Simulation summary

Task: estimate the r2SCAN+SOC result for electrons in the conduction band of rhombohedral Ti2FeNiSb2 in R3m (remark: The undoped crystal's own electrons and holes change the coefficient by 10 μV/K or more up to 10¹⁹ per cm³ at 900 K, and the second set's often at heavier doping and lower temperature too. Those values hang on the gap, and on giving electrons and holes the same relaxation time. HSE06 gives these bands a gap of 1.50 eV).
Answer: Seebeck coefficient at 600 K (doping 1e+18 per cm³) -828 μV/K, Seebeck coefficient at 600 K (doping 1e+19 per cm³) -632 μV/K, Seebeck coefficient at 600 K (doping 1e+20 per cm³) -434 μV/K and Seebeck coefficient at 600 K (doping 1e+21 per cm³) -238 μV/K

Q: What does r2SCAN+SOC give for holes in GaH2(BH4) in C2/c?
A: The Seebeck coefficient at 600 K (doping 1e+18 per cm³) is 700 μV/K, the Seebeck coefficient at 600 K (doping 1e+19 per cm³) is 502 μV/K, the Seebeck coefficient at 600 K (doping 1e+20 per cm³) is 306 μV/K and the Seebeck coefficient at 600 K (doping 1e+21 per cm³) is 127 μV/K.

Q: What does r2SCAN+SOC give for holes in Sr2MgMoO6 in I4/m?
A: The Seebeck coefficient at 600 K (doping 1e+18 per cm³) is 812 μV/K, the Seebeck coefficient at 600 K (doping 1e+19 per cm³) is 613 μV/K, the Seebeck coefficient at 600 K (doping 1e+20 per cm³) is 415 μV/K and the Seebeck coefficient at 600 K (doping 1e+21 per cm³) is 219 μV/K.

Task: estimate the HSE06+SOC result for electrons in the conduction band of orthorhombic SiSeS in Ima2.
Answer: Seebeck coefficient at 600 K (doping 1e+18 per cm³) -587 μV/K, Seebeck coefficient at 600 K (doping 1e+19 per cm³) -389 μV/K, Seebeck coefficient at 600 K (doping 1e+20 per cm³) -199 μV/K and Seebeck coefficient at 600 K (doping 1e+21 per cm³) -66 μV/K

Q: What does r2SCAN+SOC give for holes in tetragonal AgInGeSe4 in I-4?
A: The Seebeck coefficient at 600 K (doping 1e+18 per cm³) is 707 μV/K, the Seebeck coefficient at 600 K (doping 1e+19 per cm³) is 509 μV/K, the Seebeck coefficient at 600 K (doping 1e+20 per cm³) is 316 μV/K and the Seebeck coefficient at 600 K (doping 1e+21 per cm³) is 148 μV/K.

Task: estimate the HSE06+SOC result for holes in Sr2SnSe3 in Immm.
Answer: Seebeck coefficient at 600 K (doping 1e+18 per cm³) 679 μV/K, Seebeck coefficient at 600 K (doping 1e+19 per cm³) 480 μV/K, Seebeck coefficient at 600 K (doping 1e+20 per cm³) 282 μV/K and Seebeck coefficient at 600 K (doping 1e+21 per cm³) 80 μV/K

Task: estimate the r2SCAN+SOC result for electrons in Cd4BeS5 in I-4.
Answer: Seebeck coefficient at 600 K (doping 1e+18 per cm³) -377 μV/K, Seebeck coefficient at 600 K (doping 1e+19 per cm³) -191 μV/K and Seebeck coefficient at 600 K (doping 1e+20 per cm³) -62 μV/K

Q: What does HSE06+SOC give for holes in monoclinic Zn2Ti3O8 in C2/m?
A: The Seebeck coefficient at 600 K (doping 1e+18 per cm³) is 768 μV/K, the Seebeck coefficient at 600 K (doping 1e+19 per cm³) is 570 μV/K, the Seebeck coefficient at 600 K (doping 1e+20 per cm³) is 373 μV/K and the Seebeck coefficient at 600 K (doping 1e+21 per cm³) is 182 μV/K.

Q: What does HSE06+SOC give for holes in Li2UO4 in Pnma (remark: The holes are so heavy that they may hop rather than move in bands, which the calculation assumes)?
A: The Seebeck coefficient at 600 K (doping 1e+18 per cm³) is 794 μV/K, the Seebeck coefficient at 600 K (doping 1e+19 per cm³) is 595 μV/K, the Seebeck coefficient at 600 K (doping 1e+20 per cm³) is 397 μV/K and the Seebeck coefficient at 600 K (doping 1e+21 per cm³) is 199 μV/K.

Q: What does HSE06+SOC give for electrons in BaZnV2O7 in P21/c (remark: The electrons are so heavy that they may hop rather than move in bands, which the calculation assumes)?
A: The Seebeck coefficient at 600 K (doping 1e+18 per cm³) is -789 μV/K, the Seebeck coefficient at 600 K (doping 1e+19 per cm³) is -591 μV/K, the Seebeck coefficient at 600 K (doping 1e+20 per cm³) is -392 μV/K and the Seebeck coefficient at 600 K (doping 1e+21 per cm³) is -191 μV/K.

Task: estimate the HSE06+SOC result for holes in orthorhombic Ba2ScGaO5 in Imma.
Answer: Seebeck coefficient at 600 K (doping 1e+18 per cm³) 718 μV/K, Seebeck coefficient at 600 K (doping 1e+19 per cm³) 520 μV/K, Seebeck coefficient at 600 K (doping 1e+20 per cm³) 324 μV/K and Seebeck coefficient at 600 K (doping 1e+21 per cm³) 139 μV/K

Task: estimate the r2SCAN+SOC result for holes in ThCr2Si2-type BaZn2As2 (remark: The undoped crystal's own electrons and holes change the coefficient by 10 μV/K or more up to 10¹⁹ per cm³ at 300 K, up to 10²⁰ at 600 K and up to 10²⁰ at 900 K, and the second set's often at heavier doping and lower temperature too. Those values, of which some even have their sign reversed, hang on the overlap, and on giving electrons and holes the same relaxation time. r2SCAN can close a real gap. HSE06 gives these bands a gap of 0.27 eV).
Answer: Seebeck coefficient at 600 K (doping 1e+18 per cm³) -26 μV/K, Seebeck coefficient at 600 K (doping 1e+19 per cm³) 15 μV/K, Seebeck coefficient at 600 K (doping 1e+20 per cm³) 115 μV/K and Seebeck coefficient at 600 K (doping 1e+21 per cm³) 92 μV/K

Task: estimate the HSE06+SOC result for holes in C6H4CdN4S2 in P21/m.
Answer: Seebeck coefficient at 600 K (doping 1e+18 per cm³) 737 μV/K, Seebeck coefficient at 600 K (doping 1e+19 per cm³) 539 μV/K, Seebeck coefficient at 600 K (doping 1e+20 per cm³) 341 μV/K and Seebeck coefficient at 600 K (doping 1e+21 per cm³) 148 μV/K

Task: estimate the r2SCAN+SOC result for electrons in the conduction band of tetragonal ordered BeSn0.5Ge0.5As2 in I-4 (remark: The undoped crystal's own electrons and holes change the coefficient by 10 μV/K or more up to 10¹⁸ per cm³ at 900 K, and the second set's often at heavier doping and lower temperature too. Those values hang on the gap, and on giving electrons and holes the same relaxation time. r2SCAN usually makes a gap too narrow. HSE06 gives these bands a gap of 1.19 eV).
Answer: Seebeck coefficient at 600 K (doping 1e+18 per cm³) -568 μV/K, Seebeck coefficient at 600 K (doping 1e+19 per cm³) -372 μV/K, Seebeck coefficient at 600 K (doping 1e+20 per cm³) -193 μV/K and Seebeck coefficient at 600 K (doping 1e+21 per cm³) -83 μV/K

Q: What does r2SCAN+SOC give for electrons in the conduction band of magnesium metasilicate orthopyroxene?
A: The Seebeck coefficient at 600 K (doping 1e+18 per cm³) is -480 μV/K, the Seebeck coefficient at 600 K (doping 1e+19 per cm³) is -285 μV/K and the Seebeck coefficient at 600 K (doping 1e+20 per cm³) is -113 μV/K.

Task: estimate the HSE06+SOC result for holes in monoclinic ordered AgInTe1.5Se0.5 in C2.
Answer: Seebeck coefficient at 600 K (doping 1e+18 per cm³) 550 μV/K, Seebeck coefficient at 600 K (doping 1e+19 per cm³) 356 μV/K, Seebeck coefficient at 600 K (doping 1e+20 per cm³) 180 μV/K and Seebeck coefficient at 600 K (doping 1e+21 per cm³) 65 μV/K